According to GGA-PBEsol, CsK<sub>2</sub>Au<sub>3</sub>Bi<sub>2</sub> (space group #166) has a compression modulus of 21 GPa. According to GGA-PBEsol, Ta2Pd (space group I4/mcm) has a compression modulus of 229 GPa.